Calculated properties

1. La6AuZn2 (Fmmm): r2SCAN n(Zn 3d) per atom summed over filled states 9.9, band center ε_3d − EF of occupied Zn states -7.20 eV
2. O2PuTeY (I4mm): r2SCAN shifted to the HSE06 gap ordinary refractive index at 589 nm 2.90, refractive index along the c axis at 589 nm 2.52
3. As4Hf3Ti (P3m1): r2SCAN band center ε_4p − EF of occupied As states -4.10 eV
4. BaO7Si2Zr (P21/c): r2SCAN shifted to the HSE06 gap static refractive index n(0) 1.73, optical dielectric constant 3.00, optical constant n at 589 nm 1.75, static electronic birefringence 0.007, birefringence at 589 nm 0.007, constringence 54
5. B4InO7 (Pmn21): r2SCAN n(O 2p) per atom summed over filled states 4.9, barycentre of the filled part of the O 2p band referenced to the valence band edge Ev -5.74 eV
6. AmCrO6Sr2 (P21/c): HSE06 magnitude of the largest Am magnetic moment within atomic spheres 4.08 μ_B, magnitude of the largest Cr magnetic moment within atomic spheres 2.40 μ_B
7. C9H14O3 (P-1): r2SCAN+rVV10 shifted to the HSE06 gap refractive index at 589 nm in a direction 4° from the b axis 1.54, refractive index along the c axis at 589 nm 1.61, refractive index nearly perpendicular to (100) at a wavelength of 589 nm 1.83
8. As3MnS6Tl (P31c): r2SCAN average Bader charge of Tl 0.68 e, average Bader charge of Mn 1.27 e, average Bader charge of As 0.86 e, average Bader charge of S -0.75 e